First-principles data

compound & space group & system & theory & remark & result \\
\hline
cubic Cd$_{3}$Y & Fm$\bar{3}$m & - & GGA-PBEsol & - & electronic density of states near the Fermi level (within about 0.2 eV) 0.323 states/eV per atom; mean Fermi velocity ⟨v$_{F}$⟩ 8.371 10⁵ m/s \\
YScIn2N4 & R-3m & -3% uniaxial strain along [11-20] & PBEsol0 & - & computed lowest direct band-gap energy E$_{dir}$ 3.565 eV \\
orthorhombic ordered W$_{0.75}$Mo$_{0.25}$Se$_{2}$ & Imm2 & (001) plane strained biaxially by -0.5% & GFN1-xTB (tight binding) & - & hole effective mass (harmonic mean over directions) 0.728 m_0; strain energy per atom 0.382 meV per atom; ⟨σ$_{∥}$⟩ (tension positive) -0.654 GPa \\
titanium yttrium aluminum oxide TiYAl2O6 & P4/mmm, no. 123 & fixed LuYAl2O6 cell & GGA-PBEsol & - & electronic density of states near the Fermi level (within about 0.2 eV) 0.296 states/eV per atom; degree of spin polarisation around E$_{F}$ 99.91 %; maximum atom-resolved spin moment 0.982 Bohr magnetons \\
orthorhombic Al$_{8}$CoNi$_{7}$ & Pmmm & (001) plane strained biaxially by +0.5% & GGA-PBE & - & electronic density of states near the Fermi level (within about 0.4 eV) 0.470 states/eV per atom; degree of spin polarisation around E$_{F}$ -2.91 %; maximum atom-resolved spin moment 0.519 Bohr magnetons; strain energy per atom 0.267 meV per atom; ⟨σ$_{∥}$⟩ (tension positive) 0.889 GPa \\
trigonal GaIn$_{3}$SSe$_{3}$ & P3m1 & - & GGA-PBE & doubtful: it includes the strain energy of another functional's geometry & E$_{f}$ -0.52 eV/atom \\
HfZrNbN3 & Imm2 & -1% uniaxial strain along [100] & PET-MAD-S 1.6 (machine-learned potential) & - & strain energy per atom 0.919 meV per atom; uniaxial stress σ (positive in tension) -2.498 GPa \\
orthorhombic Al$_{2}$As$_{3}$Ga$_{3}$N$_{2}$ & Imm2 & - & PET-MAD-S 1.6 (machine-learned potential) & without LO-TO splitting & highest-frequency Γ mode without LO–TO splitting 698 cm-1 \\
tetragonal GeHfO$_{4}$ & P$\bar{4}$2$_{1}$m & - & r²SCANh & - & computed band gap 4.16 eV \\
tetragonal Fe$_{4}$Mn & I4/mmm & (001) plane strained biaxially by -2% & GGA-PBE & doubtful & cell volume per atom 10.4 Å³ per atom \\
tetragonal AgAl$_{2}$PtRu$_{2}$ & P4mm & - & GGA-PBE & - & cell volume per atom 14.8 Å³ per atom \\
cubic BaCeNaO$_{6}$P & F$\bar{4}$3m & - & LDA & doubtful: it includes the strain energy of another functional's geometry & E$_{f}$ -2.93 eV/atom \\